Simulation summary

We ran PBEsol (partly with r²SCAN force constants) + T-matrix and Boltzmann transport on Sc on In's site in ZnInGaO4 (space group R3m) (ordered model, neutral, averaged over directions) (remark: the same calculation in r2SCAN missed its lab check; the real, disordered material conducts heat much less well) and found that its critical defect concentration for a 10% drop in κL at 300 K is 2.2e+20 cm^-3.

We ran r²SCAN + T-matrix and Boltzmann transport on substitutional K on the C site (K_C) in 3C-SiC (space group F-43m, cubic) (charge state +3, free-carrier scattering neglected) (remark: this method missed its lab check on dopants that give free carriers; the defect's scattering is probably a little low; may not be converged in the phonon mesh) and found that its critical defect concentration for a 10% drop in κL at 300 K is 3.8e+18 cm^-3 and its critical defect concentration for a 50% drop in κL at 300 K is 5.9e+19 cm^-3.

We ran HSE06 (partly with r²SCAN force constants) + T-matrix and Boltzmann transport on substitutional P on the N site (P_N) in wurtzite AlN (defect charge q = 0, orientation-averaged) (remark: the same calculation in r2SCAN missed its lab check) and found that its critical defect concentration for a 10% drop in κL at 300 K is 7e+18 cm^-3 and its critical defect concentration for a 50% drop in κL at 300 K is 1.3e+20 cm^-3.

When substitutional Cr (Cr_C) in diamond (C) (neutral defect with 2 unpaired electrons) is calculated with r²SCAN + T-matrix and Boltzmann transport (remark: this method missed its lab check; leaves out scattering by the defect's spin or reorientation), the critical defect concentration for a 10% drop in κL at 300 K is 1.4e+18 cm^-3 and the critical defect concentration for a 50% drop in κL at 300 K is 2.2e+19 cm^-3.

We ran PBEsol (partly with r²SCAN force constants) + T-matrix and Boltzmann transport on substitutional As on the Ga site (As_Ga) in wurtzite GaN (space group P63mc, hexagonal) (q = +2, w/o free-carrier scattering, directional avg.) (remark: the same calculation in r2SCAN missed its lab check on dopants that give free carriers; the defect's scattering is probably a little low) and found that its critical defect concentration for a 10% drop in κL at 300 K is 2.5e+19 cm^-3 and its critical defect concentration for a 50% drop in κL at 300 K is 5.8e+20 cm^-3.

We ran PBEsol (partly with r²SCAN force constants) + T-matrix and Boltzmann transport on Al at an interstitial site (Al_i) in zinc-blende Ge0.5Si0.5 (space group F-43m, cubic) (ordered host, defect in charge state +1, excluding free-carrier scattering) (remark: the same calculation in r2SCAN missed its lab check on dopants that give free carriers; from a small supercell, whose images affect the defect strongly; the real, disordered material conducts heat much less well) and found that its critical defect concentration for a 10% drop in κL at 300 K is 9.7e+18 cm^-3 and its critical defect concentration for a 50% drop in κL at 300 K is 1.5e+20 cm^-3.